Compound & System & Functional & Remark & Lower bound on the static permittivity along a \\
\hline
perovskite SrTiO3 & (111) film at 0% biaxial strain, space group R3c, pseudocubic axes a ≤ b ≤ c, single domain at 0 K and fixed strain & r2SCAN+rVV10 with PBEsol's Born charges and ε∞ & this method missed its lab check; functionals disagree over twofold along one direction; functionals disagree on whether it's polar; the cell is polar, so this may be a frozen ferroelectric's response; its symmetry isn't settled; omits the quantum motion that keeps real SrTiO3 non-polar & 410 \\